isolated neutral Mn–Ni diatomic system, lowest state found, referenced to the free atoms; scalar-relativistic ωB97M-V (remark: not checked against measurements); pair potential V(r) at r = 1.2 Å: 25.20 eV; pair potential V(r) at r = 1.3 Å: 15.70 eV; pair potential V(r) at r = 1.4 Å: 9.687 eV; pair potential V(r) at r = 1.5 Å: 5.728 eV; pair potential V(r) at r = 1.6 Å: 3.216 eV; pair potential V(r) at r = 1.8 Å: 0.755 eV
an isolated pair of neutral F and Cu atoms, lowest electronic state found, head-on collision, by centre-of-mass energy; scalar-relativistic Hartree-Fock (remark: not checked against measurements); closest-approach distance at 1 eV: 1.371 Å; closest-approach distance at 3 eV: 1.312 Å; closest-approach distance at 10 eV: 1.187 Å; closest-approach distance at 30 eV: 1.016 Å; closest-approach distance at 100 eV: 0.787 Å; closest-approach distance at 300 eV: 0.580 Å
decomposition of surface-bound Ni(PF3) to Ni* and PF3* on Si-terminated NiSi2 (111); rev-vdW-DF2 (remark: this method puts whole depositions too far uphill); ΔE_rxn (species adsorbed separately): 1.06 eV
(100)-oriented NiO with a clean surface, ligand transfer O* + SOCl2 → O-SOCl* + Cl*, which hands Cl to a top Ni atom (originally bonded to 5 O), surface unit cell of 1.38 nm²; r2SCAN+rVV10 (remark: a surface atom is also pulled from its site); ZPVE correction to the adsorption energy before reaction: 0.04 eV
monoclinic HfO2 (#14), C(O) center, O site surrounded by 4 Hf atoms averaging 2.20 Å away, m_tot(q = +1) = 1 μB, m_tot(q = 0) = 0 μB, q = +1 not in its ground-state configuration; r2SCAN meta-GGA (remark: one charge is never the lowest (negative U); the spin is unsure); generalized coordinate change ΔQ, charge states +1/0: 2.92 amu^½ Å; largest atom displacement on changing charge state, +1/0: 0.17 Å
Zn at the Σ9 (221)[1-10] symmetric tilt grain boundary in fcc Cu, one solute atom per 0.77 nm²; r2SCAN meta-GGA (remark: not checked against measurements); FS segregation energy with the solute in its most stable site on either fracture surface, substitutional site in bulk Cu as zero (negative = bound): -0.29 eV
amorphous SiO2 with 4.1 Si-CH3 per nm², F atom (in F2N; bonded to N; one of 2 alike) of reacted NF3 (split into CH3F2N (with CH3 from the slab, with no bond to the surface) and F (on Si)), coverage 0.69 per nm²; r2SCAN+rVV10 (remark: one small patch, and a learned potential made the glass; other products may be lower); fluorine–nitrogen bond length: 1.42 Å; height along the surface normal, measured from the adsorbate-free slab's topmost heavy atom: 2.5 Å
low-k organosilicate glass (SiCOH) with a 1:1 CH3:Si ratio (Si22C22O33H66 supercell), one HF molecule, most favorable site in one cell, center to nearest glass atom 1.72 Å before insertion, shortest contact after insertion 1.62 Å for H–O, no thermal motion; r2SCAN+rVV10 (remark: the glass is a bond-switching model); maximum guest harmonic frequency in the frozen-host approximation: 3370 cm^-1; 2nd highest harmonic vibrational wavenumber of the guest in the rigid glass: 840 cm^-1; ω_harm of the guest (3rd highest mode, fixed host): 740 cm^-1; 4th highest harmonic frequency of the guest (host atoms fixed): 200 cm^-1; 5th highest harmonic frequency of the guest (host atoms fixed): 130 cm^-1
antipolar orthorhombic Pbca ZrO2 with cation fractions of 6.25% aluminum and 6.25% tantalum, unstressed, disorder represented by a single Zr28Al2Ta2O64 quasirandom cell; r2SCAN meta-GGA (remark: not checked against measurements); pseudocubic lattice parameter, shortest axis: 5.008 Å; intermediate pseudocubic lattice constant: 5.074 Å; maximum pseudocubic lattice parameter: 5.235 Å
gaseous RhCp(PH3), name: (cyclopentadienyl)(phosphine)rhodium; ωB97M-V//ωB97X-D3(BJ) (remark: a ground state's spin is unsure); spin degeneracy of the electronic ground state: 3
cubic BAs, RTA solution of the Boltzmann transport equation at 300 K; r2SCAN + Boltzmann transport (3- and 4-phonon and isotope scattering); cut-off frequency below which phonon modes account for 10% of the lattice heat conduction: 3.1 THz; cut-off frequency below which phonon modes account for 50% of the lattice heat conduction: 5.6 THz; cut-off frequency below which phonon modes account for 90% of the lattice heat conduction: 7.3 THz
amorphous InGaZnO4 quenched at 3 K/ps, Ga atom (bonded to 5 O; 3.78 Å from the defect) at an O vacancy holding two H (charge +2; as one H on metal and a hydroxyl; the missing O was bonded to 1 In, 1 Ga and 2 Zn; nearest metals Ga at 1.9 Å, Zn at 2.1 Å, Zn at 2.5 Å, In at 2.6 Å and Ga at 3.5 Å); HSE06 on r2SCAN geometries (remark: such values missed their lab check; a learned potential made the glass; includes a lasting rearrangement of the glass); ⁷¹Ga QCC (C_Q): -17.7 MHz
RhCl(PF3)2 adsorbed on Rh(111) precovered with 12.7 H per nm², 1.57 nm² cell; optB88-vdW//rev-vdW-DF2 (remark: the same calculation in rev-vdW-DF2 missed its lab check on clean surfaces); binding energy to the surface (negative if bound): -3.04 eV
gas-phase reaction ScCl2(NiPr2) → ScCl2 + NiPr2; ωB97M-V//PBE0-D3(BJ) (remark: not checked against measurements; unsure, as CCSD(T) disagrees); bond dissociation energy at 298 K (as an enthalpy): 376.1 kJ mol⁻¹; reaction Gibbs energy, Δ_rG, at T = 298 K and p = 1 bar: 322 kJ mol⁻¹; reaction Gibbs energy, Δ_rG, at T = 500 K and p = 1 bar: 282 kJ mol⁻¹; reaction Gibbs energy, Δ_rG, at T = 700 K and p = 1 bar: 243 kJ mol⁻¹
single N-for-O substitution in an amorphous oxide with cation composition In:Ga:Zn = 3:1:2, at an O site originally bonded to Zn at 1.94 Å, Ga at 1.95 Å, Zn at 2.06 Å, In at 2.24 Å; r2SCAN meta-GGA (remark: a learned potential made the glass; not checked against measurements, and a related check on crystals missed; one site in one model; may include the glass's own relaxation); charge-state transition level (+1/-1) referenced to the VBM: 0.41 eV
dissociation of SiHN(C(CH3)(NCH(CH3)2))(CH(CH3)2)* into iPr-amd* and SiH* on the Co(0001) surface, iPr-amd: N,N'-diisopropylacetamidinate; r2SCAN+rVV10//rev-vdW-DF2 (remark: the same calculation in rev-vdW-DF2 missed its lab check; its magnetic state may differ from rev-vdW-DF2's); forward barrier E_a,fwd, referenced to the adsorbed reactant: 0.34 eV
Ir(111) under 1.5% of biaxial tension; r2SCAN+rVV10 (remark: the program warned about an electronic state); surface d-band centre of Ir, referenced to the Fermi energy: -2.21 eV
amorphous SiOCN with 11% H (modelled as Si40O40N18C10H14), reaction Si-O + NH3 → Si-NH2 + H-O of one molecule with one Si-O bond, at one 1.64 Å bond picked as typical, with the attacked Si bonded to 4 O, and the leaving O to 2 Si at an angle of 114° to the bond; PBE0-D3(BJ) on r2SCAN+rVV10 geometries (remark: barely checked against measurements; the glass is a bond-switching model; probably about 0.2 eV too low, to judge by coupled cluster on molecules; the search may have missed a lower form); saddle-point energy (isolated molecule + pristine glass taken as zero): 1.88 eV; reaction barrier measured from the molecule's most stable state beside the bond: 2.25 eV
wurtzite GaN with Be on 8.33% of the cation sites and Si on 8.33% of the cation sites, stress-free, one quasi-random Ga40Be4Si4N48 cell; r2SCAN meta-GGA (remark: the same calculation in r2SCAN+rVV10 missed its lab check); ε_∞,⊥: 5.21; high-frequency relative permittivity ε_∞ along c: 5.39
amorphous indium gallium zinc oxide with an atomic ratio of In:Ga:Zn = 1:1:2, Ga atom (neighbours O at 1.84, 1.85, 1.85 and 1.89 Å; nearest metal Ga at 3.14 Å; 2.69 Å from the defect) at interstitial H (charge 0; as H on metal; nearest metals Zn at 1.7 Å, Zn at 2.3 Å, In at 2.7 Å, Ga at 2.7 Å and Zn at 3.0 Å); r2SCAN meta-GGA (remark: a learned potential made the glass; this form is never the stable one in HSE06); local s spin magnetization inside the PAW sphere: -0.002 electrons; p-projected spin density integrated over the atomic PAW sphere: -0.002 electrons; d-orbital spin population in the atom's PAW sphere: -0.001 electrons
amorphous In-Ga-Zn oxide (In:Ga:Zn = 5:1:3), Ga atom (bonded to 4 O; 3.81 Å from the defect) at an O vacancy (charge 0; the missing O was bonded to 3 In and 1 Zn; nearest metals Zn at 1.6 Å, In at 2.0 Å, In at 2.2 Å, In at 2.4 Å and In at 3.6 Å); r2SCAN meta-GGA (remark: not checked against measurements; a learned potential made the glass; it may ionize in a larger cell; with the core hole its sign may differ); initial-state Ga 1s core-level shift (CLS) from the mean Ga binding energy in the defect-free film: 0.47 eV; initial-state gallium 1s core-electron binding energy minus that of the same atom without the defect: 0.16 eV
4H-SiC (#186), Fe(C) center, 4H, Fe_C(k), q = +2, 2 unpaired spins, relaxed off-center, no phonon–carrier scattering, n_def = 1×10²⁰ cm⁻³, orientational average; r2SCAN + T-matrix and Boltzmann transport (remark: this method missed its lab check on dopants that give free carriers; the defect's scattering is probably a little low; leaves out scattering by the defect's spin or reorientation; may not be converged in the phonon mesh); κ_lat(200 K): 268 W/(m K); κ_lat(400 K): 116 W/(m K); κ_lat(600 K): 80.0 W/(m K)
antipolar orthorhombic (Pbca) ZrO2 with Al on 9.38% of the cation sites and V on 9.38% of the cation sites, stress-free, one quasi-random Zr26Al3V3O64 cell; DFT (PBEsol) (remark: not checked against measurements; the polar phase is strongly distorted); energy difference from the polar Pca2_1 phase, E − E(Pca2_1): 37.0 meV per formula unit
LaRhIn2 (Cmcm), r2SCAN structure, axes a < c < b; DFT (PBEsol); Sharvin conductance per unit area through the (111) plane: 0.381 ×10¹⁵ S/m²
pyrite-type RhTe2, at the r2SCAN equilibrium geometry; DFT (PBEsol); average Fermi velocity: 4.60 ×10⁵ m/s
otherwise Cl-covered Si(001) with a (2×1) reconstruction, reaction GeH4(g) → GeH3* + H* (dissociative adsorption) at the two atoms of one dimer (bare Si and bare Si), surface cell area 2.36 nm²; transition-state theory on HSE06-D3(BJ)//r2SCAN+rVV10 with a ωB97M-V cluster correction (remark: r2SCAN+rVV10 missed its lab check on barriers); log10(k/s⁻¹) from the adsorbed state at 800 °C: 10.6; log10(k/s⁻¹) from the adsorbed state at 1000 °C: 10.9
anion-doped polar o-ZrO2 with 3.12% of the anion sites occupied by N and 1.56% of the O sites vacant as charge compensation, film orientation: (111), biaxial strain: 0%, cell: Zr32O61N2, single domain, long axis: 1, polarization direction (fluorite reference): 3; r2SCAN+rVV10 (remark: not checked against measurements); second-order elastic constant C44: 82 GPa; second-order elastic constant C55: 84 GPa; second-order elastic constant C66: 115 GPa
amorphous-phase HfSiO4, reaction Si-O + H2 → Si-H + H-O of one molecule with one Si-O bond, single site picked for low TS energy, d(Si–O) = 1.62 Å, attacked Si coordination 4 O, leaving O coordination 1 Si + 2 Hf, angles to the bond at that O = 98°, 155°; PBE0-D3(BJ) on r2SCAN+rVV10 geometries (remark: a learned potential made the glass; the attacked bond doesn't fully break); calculated E_g(Γ) at the transition state: 6.17 eV; calculated HOMO–LUMO gap of the product cell at Γ: 6.66 eV
free-standing (110) slab of tetragonal (P42/nmc) ZrO2 with 6 cation layers, indices based on a 3.6 × 3.6 × 5.2 Å unit cell, Cl substituted for 1 O per 26 Å² on each face, 2 Cl per O removed; r2SCAN+rVV10 (remark: not checked against measurements); relative energy of the parent bulk polymorph, referenced to bulk monoclinic P21/c: 60.9 meV per cation
gaseous RhF(OH), name: fluoro(hydroxo)rhodium; B2GP-PLYP-D3(BJ)//ωB97X-D3(BJ) (remark: the doublet is spin-contaminated, so the true gap may differ much); doublet–quartet electronic energy gap (E_D − E_Q): 0.41 eV
dissociation of GaOBr into GaO and Br in the gas phase; CCSD(T)//ωB97X-D3(BJ) (remark: not checked against measurements); BDE(0 K): 3.19 eV
zinc blende AlN co-doped with 8.33% Ca and 8.33% Si on the cation sites, unstressed, disorder represented by a single Al40Ca4Si4N48 quasirandom cell; DFT (PBEsol) (remark: not checked against measurements); relative energy (wurtzite phase = 0): 26.8 meV per formula unit